Computed values

compound	case	functional	remark	result
Si₀.₅Ge₀.₅(100) surface with OH on the Si atom and H on the Ge atom of every dimer, on alternating sides of the dimer row	etch step (*Ge)2(*GeH)Si(OH) + H2O(g) + H2O(g) → (*Ge)2Si(OH)2 + *GeH2 + H2O(g) (H2O breaking the Si-Ge dimer bond, with a second H2O as the proton's relay), reacting Si: initial d(Si-O) = 1.66 Å, d(Si-Ge) = 2.39, 2.39, 2.46 Å, 2.46 Å bond broken, 1.22 nm² supercell	HSE06-D3(BJ)//r2SCAN+rVV10	its k-points omit Γ, so the gap may be too wide; one random arrangement of the alloy	calculated pre-reaction bandgap of the thin slab with surface states 1.89 eV; highest occupied level of the slab relative to the vacuum level before reaction -4.98 eV; lowest unoccupied level of the slab relative to the vacuum level before reaction -3.10 eV; calculated energy gap Eg of the thin slab with its surface states at the transition state 1.88 eV; calculated thin-slab band gap including surface states after the reaction step and removal of any gaseous product 1.90 eV; E_HOMO − E_vac of the slab (after the step, any gaseous product desorbed) -5.18 eV
reaction Co(SiH₃)(CO)₃(g) + e⁻ → Co(SiH₃)(CO)₂(g) + CO⁺(g) + 2e⁻	-	CCSD(T)//ωB97X-D3(BJ)	not checked against measurements; some of this molecule's thresholds have a large triples correction; a ground state's spin is unsure	thermochemical threshold Eth(0 K) 16.22 eV
subsurface interstitial O under the Al/Rh-terminated RhAl(110) surface	1.3 O atoms/nm², most stable site 2.15 to 4.3 Å deep	BEEF-vdW on rescaled rev-vdW-DF2 geometries	the same calculation in rev-vdW-DF2 missed its lab check on pure metals	absorption energy (O referenced to gas-phase H₂O − H₂, negative = exothermic) 2.92 eV; energy with respect to surface-adsorbed O 3.52 eV
interstitial O near the HfO₂/Si(001) interface	0.7 Å into the Si from interface 1, the upper (001) face of Si against HfO2, bonded to 2 Hf + 1 Si at charge 0, bonded to 3 Hf at charge -2	TASK	one site in one model; one charge is only metastable; includes a wider rearrangement of the stack; the defect moves or rebonds away from this site; not converged with the cell's size; its depth differs with its charge; the same calculation in HSE06 missed its lab check	(0/-2) charge transition level above the Si VBM 1.34 eV